{"formula": "ordered Cu2Te0.5Se2.5", "sg": "Pmmn, orthorhombic", "case": "neutral vacant tellurium site (Va_Te), 40-atom supercell, elemental reference states", "xc": "PET-OMAD-S (machine-learned potential)", "formation energy [eV]": 0.52}
{"formula": "Al3 Mo2 Zn9", "sg": "P-3m1, trigonal", "case": "neutral vacant zinc site (Va_Zn) (next to 2 Mo and 8 Zn), 42-atom supercell, elemental reference states", "xc": "DFT-r2SCAN", "formation energy [eV]": 1.07}
{"formula": "Li1 O6 Ti3", "sg": "R3, rhombohedral", "case": "neutral vacant titanium site (Va_Ti) (site 3 of 3), 40-atom supercell, elemental reference states", "xc": "r²SCAN+rVV10", "remark": "doubtful: it includes the strain energy of another functional's geometry", "formation energy [eV]": 3.55}
{"formula": "Ag2 Au5 In6 Sb2", "sg": "P1, triclinic", "case": "neutral vacant antimony site (Va_Sb) (10-fold site), 30-atom supercell, elemental reference states", "xc": "DFT-PBEsol", "remark": "doubtful", "formation energy [eV]": 1.10}
{"formula": "ordered W0.5Mo0.5O2", "sg": "P-6m2, hexagonal", "case": "neutral vacant tungsten site (Va_W), in-plane strain: +2% biaxial, plane: (0001), cell size: 24 atoms, μi = μi(pure element)", "xc": "DFT-r2SCAN", "remark": "doubtful: it includes the strain energy of another functional's geometry", "formation energy [eV]": 5.19}
{"formula": "LaAg2O4", "sg": "I41/a", "case": "neutral La vacancy, 28-atom cell, from the pure elements", "xc": "MACE-MPA-0 (machine-learned potential)", "formation energy [eV]": 10.93}
{"formula": "lithium cobalt phosphate", "sg": "C2/c, monoclinic", "case": "neutral antisite cobalt on the lithium sublattice (Co_Li), 42-atom supercell, elemental reference states", "xc": "DFT-PBEsol", "formation energy [eV]": 4.30}
{"formula": "Cu9 Ga2 Zn1", "sg": "P4/mmm, tetragonal", "case": "neutral vacant copper site (Va_Cu) (site 2 of 4), 48-atom supercell, elemental reference states", "xc": "GAM", "remark": "doubtful: it includes the strain energy of another functional's geometry", "formation energy [eV]": 1.45}
{"formula": "Al2 Ge2 O7", "sg": "P21/m, monoclinic", "case": "neutral vacant germanium site (Va_Ge) (site 1 of 2), 44-atom supercell, elemental reference states", "xc": "r²SCAN+rVV10", "remark": "doubtful", "formation energy [eV]": 8.97}
{"formula": "Sc3InAl3N7", "sg": "Cm", "case": "neutral N vacancy (site 1 of 7), 42-atom cell, from the pure elements", "xc": "DFT-PBEsol", "formation energy [eV]": 3.27}
{"formula": "Hf1 Mg2 O4", "sg": "I41/amd, tetragonal", "case": "neutral vacant oxygen site (Va_O), 28-atom supercell, elemental reference states", "xc": "SCAN", "remark": "doubtful: it includes the strain energy of another functional's geometry", "formation energy [eV]": 7.24}
{"formula": "ordered MgZr0.5Ti0.5N2", "sg": "P2/m, monoclinic", "case": "neutral vacant titanium site (Va_Ti), 48-atom supercell, elemental reference states", "xc": "r²SCAN+D3(BJ)", "formation energy [eV]": 11.44}
{"formula": "Al1 Ga1 La1 Y1", "sg": "F-43m, cubic", "case": "neutral vacant yttrium site (Va_Y), 32-atom supercell, elemental reference states", "xc": "PET-OMat-S (machine-learned potential)", "formation energy [eV]": 2.05}
{"formula": "Al1 Ir1 Mo5 Ru1", "sg": "Pmm2, orthorhombic", "case": "neutral vacant iridium site (Va_Ir), 32-atom supercell, elemental reference states", "xc": "DFT-PBEsol", "formation energy [eV]": 4.01}
{"formula": "Cl4 Cs2 I2 Te1", "sg": "I4/mmm, tetragonal", "case": "neutral vacant tellurium site (Va_Te), 36-atom supercell, elemental reference states", "xc": "DFT-r2SCAN", "formation energy [eV]": 4.76}
{"formula": "Cd3 Pb1 S4", "sg": "Pm, monoclinic", "case": "neutral vacant cadmium site (Va_Cd) (site 1 of 3), 32-atom supercell, elemental reference states", "xc": "DFT-PBEsol", "formation energy [eV]": 2.68}
{"formula": "NbReS2Te2", "sg": "Imm2", "case": "neutral S vacancy (next to 2 Nb and 1 Re), 36-atom cell, from the pure elements", "xc": "PET-OMat-S (machine-learned potential)", "formation energy [eV]": 3.32}
{"formula": "Ag1 In4 Mg5", "sg": "P4/mmm, tetragonal", "case": "neutral vacant silver site (Va_Ag), 40-atom supercell, elemental reference states", "xc": "DFT-PBEsol", "formation energy [eV]": 0.73}
{"formula": "Hf1 Se1 Te1", "sg": "Cm, monoclinic", "case": "neutral vacant hafnium site (Va_Hf) (next to 4 Se and 2 Te), 27-atom supercell, elemental reference states", "xc": "rVV10", "formation energy [eV]": 4.86}
{"formula": "As1 P2 Rb2", "sg": "Fmmm, orthorhombic", "case": "neutral vacant rubidium site (Va_Rb) (8-fold site), 50-atom supercell, elemental reference states", "xc": "MS-PBEl", "remark": "doubtful: it includes the strain energy of another functional's geometry", "formation energy [eV]": 1.58}
{"formula": "Hf1 N1 Ti3", "sg": "Pmn21, orthorhombic", "case": "neutral vacant nitrogen site (Va_N), 30-atom supercell, elemental reference states", "xc": "r²SCAN+SOC", "remark": "doubtful: it includes the strain energy of another functional's geometry", "formation energy [eV]": 4.49}
{"formula": "Fe1 I1 O6 Rb1", "sg": "P312, trigonal", "case": "neutral interstitial argon (Ar_i), 27-atom supercell, elemental reference states", "xc": "DFT-PBEsol", "formation energy [eV]": 1.22}
{"formula": "Ag1 Al3 Zr12", "sg": "P4/mmm, tetragonal", "case": "neutral antisite silver on the zirconium sublattice (Ag_Zr) (site 2 of 5), 32-atom supercell, elemental reference states", "xc": "DFT-r2SCAN", "formation energy [eV]": 0.49}
{"formula": "MgCdO2", "sg": "I-42d", "case": "neutral Mg vacancy, 32-atom cell, from the pure elements", "xc": "DFT-PBEsol", "formation energy [eV]": 8.74}